First-principles data

second transition state for Ta–O bond cleavage by aqueous F⁻ in the Ta2O5 cluster model TaO(OH)2-OTaO(OH)2, 4 further explicit waters, etchant at 1 mol/L, a path on which the metal first binds the new group; at this point: 2 H transfers / ωB97M-V/SMD//B3LYP-D4 / Wiberg index of the scissile Ta–O bond to the leaving group: 0.61 / IAO net charge q(Ta) of the central atom: 2.01 e / IAO charge q(O) of the leaving atom: -0.86 e